DD-RSH-CAM predicts that the point defect Re_Al in tetragonal ordered AlSb0.5As0.5 [#115] (alloy with an ordered atomic arrangement) (remark: spin-orbit coupling matters here, and is left out; less sure for a partly filled d or f shell; a charge may not be stable) has an ε(+/2+) − E_v of 0.03 eV, an E_c − ε(+/2+) of 1.40 eV, an ε(-/0) − E_v of 1.37 eV and an E_c − ε(-/0) of 0.06 eV.

HISS predicts that the Al_Ga–Zn_Ga pair in wurtzite GaN (spin state with total moment 1 μB for defect charge 0 and 0 μB for defect charge -1) (remark: this method missed its lab check) has an ε(-/0) − E_v of 0.67 eV and an E_c − ε(-/0) of 3.39 eV.

HSE06 gives the point defect Ag_i in paratellurite (O2Te) (remark: a lower state may be missing; less sure for a partly filled d or f shell; a charge may not be stable; the carriers may be the host's own; the host's gap may be too narrow; this method missed its lab check) an ε(2+/3+) − E_v of 0.10 eV and an E_c − ε(2+/3+) of 4.10 eV.

HISS predicts that the Ga_Zn–Zn_Ga pair in monoclinic GaInO4Zn [#10] (no cation disorder, net spin moment 1 μB in charge state +1 and 0 μB in charge state 0, charge state +1 being a metastable configuration) (remark: this method missed its lab check) has an ε(0/+) − E_v of 0.66 eV and an E_c − ε(0/+) of 3.38 eV.

r2SCAN predicts that the point defect Bi_Ga in β-Ga2O3 [#12] (Ga site with O coordination number 6 and average bond distance 2.00 Å, supercell moment 1 μB for charge +1, 0 μB for charge 0) (remark: this method missed its lab check) has an ε(0/+) − E_v of 1.30 eV and an E_c − ε(0/+) of 1.72 eV.

r2SCAN predicts that an extra Co atom in borophosphosilicate glass with three B and two P to 14 Si (mean over cells' lowest sites) (remark: not checked against measurements; the glass is a bond-switching model) has an ε(+/2+) − E_v of 1.82 eV, an ε(0/+) − E_v of 3.42 eV and an ε(-/0) − E_v of 3.79 eV.

r²SCAN with HSE06 band edges + a polaron self-interaction correction predicts that Bi on Nb's site in B-Nb2O5 [C2/c] (remark: spin-orbit coupling matters here, and is left out; the host's gap is unsure; the carriers probably lie mostly on the host's atoms) has an ε(0/+) − E_v of 0.70 eV and an E_c − ε(0/+) of 3.36 eV.

r²SCAN+rVV10 with HSE06 band edges predicts that the point defect Pb_Mg in cubic ordered Mg0.75Cd0.25Te [#215] (alloy with an ordered atomic arrangement) (remark: spin-orbit coupling matters here, and is left out; a charge may not be stable; the host's gap may be too narrow) has an ε(+/2+) − E_v of 0.28 eV and an E_c − ε(+/2+) of 2.47 eV.

r²SCAN with HSE06 band edges gives a vanadium-on-Si substitution in zircon (O4SiZr) (remark: less sure for a partly filled d or f shell; the host's gap may be too narrow; this method missed its lab check) an ε(0/+) − E_v of 3.56 eV, an E_c − ε(0/+) of 2.89 eV, an ε(-/0) − E_v of 4.35 eV and an E_c − ε(-/0) of 2.10 eV.

HSE06 gives the point defect Sn_Zn in sphalerite SeZn (spin state with total moment 1 μB for defect charge +1 and 0 μB for defect charge 0) an ε(0/+) − E_v of 1.49 eV and an E_c − ε(0/+) of 0.93 eV.

r²SCAN+rVV10 with HSE06 band edges + a hydrogenic model with r²SCAN's band mass gives interstitial H in rhombohedral Bi2Se3 [R-3m] (remark: a lower state may be missing; spin-orbit coupling matters here, and is left out; this method missed its lab check) an ε(0/+) − E_v of 0.81 eV and an E_c − ε(0/+) of 0.00 eV.

r²SCAN with HSE06 band edges predicts that the point defect Nb_Mg in orthorhombic ordered Mg0.5Zn0.5O [#26] (alloy with an ordered atomic arrangement) (remark: less sure for a partly filled d or f shell; an unsure finite-size correction; the host's gap may be too narrow) has an ε(2+/3+) − E_v of 2.52 eV, an E_c − ε(2+/3+) of 1.35 eV, an ε(+/2+) − E_v of 3.64 eV and an E_c − ε(+/2+) of 0.23 eV.

r²SCAN+rVV10 with HSE06 band edges predicts that the point defect W_i in cubic ordered AlSb0.75As0.25 [#215] (alloy with an ordered atomic arrangement) (remark: a lower state may be missing; spin-orbit coupling matters here, and is left out; less sure for a partly filled d or f shell) has an ε(+/2+) − E_v of 0.35 eV, an E_c − ε(+/2+) of 1.07 eV, an ε(0/+) − E_v of 0.79 eV and an E_c − ε(0/+) of 0.64 eV.

DD-r²SCAN gives the La_Al–V_O pair in corundum (Al2O3) (spin state with total moment 0 μB for defect charge +2 and 1 μB for defect charge +1, metastable form of the defect at charge +1) an ε(+/2+) − E_v of 5.37 eV and an E_c − ε(+/2+) of 4.78 eV.

HSE06 predicts that the point defect Si_Ga in cubic ordered Ga0.75Al0.25P [#215] (alloy with an ordered atomic arrangement) (remark: a less sure level; may be too deep; this method missed its lab check) has an ε(0/+) − E_v of 2.08 eV and an E_c − ε(0/+) of 0.21 eV.

HISS gives the C_N–V_Al pair in 2H-AlN (spin state with total moment 0 μB for defect charge 0 and 1 μB for defect charge -1, metastable form of the defect at charge 0) (remark: one charge is never the lowest (negative U); the same atoms are lower as another defect; a lower electronic state was found; this method missed its lab check) an ε(-/0) − E_v of 0.35 eV and an E_c − ε(-/0) of 6.26 eV.

r²SCAN with HSE06 band edges predicts that Li on Ge's site in alpha-quartz GeO2 [P3121] (remark: an unsure finite-size correction; the host's gap may be too narrow; the carriers probably lie mostly on the host's atoms) has an ε(3-/2-) − E_v of 4.32 eV and an E_c − ε(3-/2-) of 1.16 eV.

DD-RSH-CAM gives the point defect Pt_i in CdI2-type HfS2 (remark: a lower state may be missing; not converged with the cell's size; spin-orbit coupling matters here, and is left out; less sure for a partly filled d or f shell; a charge may not be stable; this method missed its lab check) an ε(3+/4+) − E_v of 0.23 eV and an E_c − ε(3+/4+) of 1.83 eV.

r²SCAN with HSE06 band edges gives Nb on Mg's site in MgAl2O4 spinel [Fd-3m] (remark: less sure for a partly filled d or f shell; an unsure finite-size correction; the host's gap may be too narrow) an ε(2+/3+) − E_v of 3.10 eV and an E_c − ε(2+/3+) of 4.08 eV.

DD-r²SCAN gives the point defect Sc_Si in orthorhombic N2OSi2 [#36] (spin state with total moment 1 μB for defect charge 0 and 0 μB for defect charge -1) an ε(-/0) − E_v of 1.73 eV and an E_c − ε(-/0) of 6.31 eV.

HISS predicts that the point defect Zr_i in monoclinic O2Zr (spin state with total moment 0 μB for defect charge +4 and 1 μB for defect charge +3) (remark: an unsure charge correction; this method missed its lab check) has an ε(3+/4+) − E_v of 3.51 eV and an E_c − ε(3+/4+) of 2.62 eV.

HSEsol gives the Hf_La–O_i pair in hexagonal La2O3 [#164] (ground-state structure at each charge state q) (remark: not checked against measurements) an ε(+/2+) − E_v of 0.43 eV, a shift per unit pressure of the (+2/+1) defect level measured from the valence band edge, E_T − E_V of -24 meV/GPa and a pressure coefficient of the (+2/+1) transition level relative to the conduction band, as depth below the CBM of 25 meV/GPa.

HSEsol gives the Al_Si–As_Si pair in α-quartz O2Si [#154] (ground-state structure at each charge state q) (remark: the pair may not be bound; not checked against measurements) an ε(2-/0) − E_v of 5.50 eV, a shift per unit pressure of the (0/-2) defect level measured from the valence band edge, E_T − E_V of 69 meV/GPa and a pressure coefficient of the (0/-2) transition level relative to the conduction band, as depth below the CBM of 35 meV/GPa.

HSE06 gives the Hf_Si–O_i pair in beta-N4Si3 (spin state with total moment 1 μB for defect charge -1 and 0 μB for defect charge -2, metastable form of the defect at charge -1) (remark: one charge is never the lowest (negative U)) an ε(2-/-) − E_v of 1.87 eV and an E_c − ε(2-/-) of 3.90 eV.